At the DFT (LDA) level, TiPdGe [P63/mmc] (remark: doubtful) shows a D(E) averaged from about 0.2 eV below to about 0.2 eV above E_F of 0.790 states/eV per atom.
According to DFT-PBEsol, AlGeTe2 [R-3m] has a compression modulus of 59 GPa.
According to hybrid DFT (HSE06), IrCu2 [P-62m] has a computed band gap of 0.00 eV.
According to DFT-PBEsol, BaHfAs2O8 [P-3] has an elastic constant C33 of 72.53 GPa, an elastic constant C44 of 36.30 GPa, a Poisson's ratio (Hill) of 0.169, a speed of sound (longitudinal, polycrystalline) of 3.640 km/s, an isotropic aggregate V_S of 2.297 km/s and a θ_D from the mean sound velocity of 302.1 K.